crystal & system & method & remark & result \\
\hline
bromellite (BeO) & N_O center, -1 charge state, 1 × 10²⁰ defects per cm³, excluding phonon scattering by free carriers & HSE06 (partly with r²SCAN force constants) + T-matrix and Boltzmann transport & the same calculation in r2SCAN missed its lab check on dopants that give free carriers; the defect's scattering is probably a little low; the change in the bonds probably reaches beyond the atoms calculated & ⟨τph-def⁻¹⟩ at 3 THz (IFC perturbation only) 0.027 ns⁻¹; ⟨τph-def⁻¹⟩ at 4 THz (IFC perturbation only) 0.11 ns⁻¹; ⟨τph-def⁻¹⟩ at 6 THz (IFC perturbation only) 0.81 ns⁻¹; ⟨τph-def⁻¹⟩ at 8 THz (IFC perturbation only) 3.1 ns⁻¹; ⟨τph-def⁻¹⟩ at 12 THz (IFC perturbation only) 26 ns⁻¹; ⟨τph-def⁻¹⟩ at 16 THz (IFC perturbation only) 21 ns⁻¹ \\
Ta/N co-doped o-HfO2 (nonpolar Pbcn, Ta on 3.12% of cation sites, N on 1.56% of anion sites) & cell and ions relaxed to zero stress, single Hf31TaO63N SQS cell & HSE06 on r²SCAN+rVV10 geometries & not checked against measurements & top of the occupied states relative to that of the polar Pca2_1 phase, anion-aligned -0.02 eV; conduction-band-minimum shift from the polar Pca21 phase's value, anion-aligned 0.22 eV \\
isolated H⁰–Ne⁰ atom pair & lowest state identified, spin-unrestricted SCF & scalar-relativistic r²SCAN & - & net number of unpaired electrons at 0.05 Å 1; net number of unpaired electrons at 0.07 Å 1; net number of unpaired electrons at 0.1 Å 1; net number of unpaired electrons at 0.125 Å 1; net number of unpaired electrons at 0.15 Å 1; net number of unpaired electrons at 0.2 Å 1 \\
Cu2O(100) with 5.6 bridging OH per nm² (a model of copper's native oxide) & reaction Ru(tmm)(CO)3 → Ru(tmm)(CO)2* + CO (Ru(tmm)(CO)3 = tricarbonyl(trimethylenemethane)ruthenium) at a full inhibitor layer of butanethiol (bound by BuSH + OH* → C4H9S* + H2O; 5.6 per nm²), less one molecule per cell,, 1.43 nm² cell & HSE06-D3(BJ)//r²SCAN+rVV10 & not checked against measurements; from a constrained structure, not a true saddle & energy of the transition state with respect to the separated reactants 3.64 eV; surface reaction barrier starting from the adsorbed state 4.17 eV; change in transition-state energy due to the inhibitor (inhibited − uninhibited, most favorable site on each) 2.61 eV \\
F on O's site in amorphous In-Ga oxide (In:Ga = 2:1) & at an O site originally bonded to Ga at 1.86 Å, Ga at 1.94 Å, In at 2.26 Å & HSE & a learned potential made the glass; not checked against measurements; one site in one model; includes a lasting rearrangement of the glass & charge-state transition level (+1/-1) under the CBM -1.20 eV \\
a-In–Ga–Zn–O with cation ratio In:Ga:Zn = 4:2:3 & O atom (bonded to 2 In, 1 Ga and 1 Zn; 3.25 Å from the defect) at an O vacancy holding one H (charge -1; as H on metal; the missing O was bonded to 1 In, 1 Ga and 2 Zn; nearest metals Zn at 1.6 Å, In at 2.0 Å, In at 2.2 Å, Zn at 2.3 Å and Ga at 3.0 Å) & r²SCAN & not checked against measurements; a learned potential made the glass; it may ionize in a larger cell; metals trap two of the electrons, and in HSE06 such forms are almost never as stable as charge +1; without the cell's charged background, about 0.2 eV higher per unit of positive charge; with the core hole its sign may differ & initial-state O 1s binding energy relative to the average for oxygen in the defect-free film 0.46 eV; ΔEB(O 1s, initial state) with respect to the same site in the defect-free cell -0.20 eV \\
monoclinic HfO2 & F_O-Si_Hf pair, lowest-energy configuration for each charge state & r²SCAN & its two charges lie on unlike sites or axes; not checked against measurements & charge-state transition level (0/-1) referenced to the VBM 4.09 eV; pressure coefficient of the (0/-1) transition level relative to the valence band maximum 49 meV/GPa; pressure coefficient of EC − ε(0/-1) -44 meV/GPa \\
2×1-reconstructed Si(100) with both atoms of each dimer terminated by one H apiece & reaction Si-H* + HfCp2Me2 → Si-Hf(C5H5)2Me* + CH4 (HfCp2Me2 = bis(cyclopentadienyl)dimethylhafnium), 1.18 nm² supercell & ωB97M-V//r²SCAN+rVV10 & r2SCAN+rVV10 missed its lab check on barriers & surface reaction barrier starting from the adsorbed state 1.15 eV; energy of the transition state with respect to the separated reactants 0.47 eV \\
low-density non-crystalline InGaZnO4 (mass density 4.75 g/cm³) & Ga atom (bonded to 4 O at 1.81 to 1.90 Å), sample 4, generated by quenching, no defect introduced & r²SCAN & such values missed their lab check; a learned potential made the glass & ⁷¹Ga QCC (C_Q) 15.9 MHz; quadrupolar asymmetry 0.53 \\
amorphous In-Ga-Zn oxide (In:Ga:Zn = 3:1:1) & Ga atom (bonded to 4 O; 3.83 Å from the defect) at an O vacancy (charge 0; the missing O was bonded to 2 In and 2 Zn; nearest metals In at 1.7 Å, Zn at 2.1 Å, In at 2.2 Å, Zn at 2.6 Å and Ga at 3.2 Å) & r²SCAN & not checked against measurements; a learned potential made the glass; with the core hole its sign may differ & initial-state Ga 1s binding energy relative to the average for gallium in the defect-free film 0.19 eV; ΔEB(Ga 1s, initial state) with respect to the same site in the defect-free cell 0.09 eV \\
amorphous In2O3 (a-In2O3) & O atom (bonded to 3 In at 2.03 to 2.15 Å), sample 3, generated by quenching, no defect introduced & HSE06 on r²SCAN geometries & such values missed their lab check; a learned potential made the glass & ¹⁷O C_Q 3.90 MHz \\
TS2 (aqueous Si–O cleavage by HF2⁻, Si(OH)3-OSi(OH)F2 cluster model of SiO2) & 3 further explicit waters, etchant at 1 mol/L, associative path; at this point: Si-O breaks and H transfer & ωB97M-V/SMD//B3LYP-D4 & - & WBI of the Si–O bond to the leaving group 0.22; central Si atomic charge (IAO) 1.94 e; IAO partial charge of the leaving oxygen atom -1.06 e \\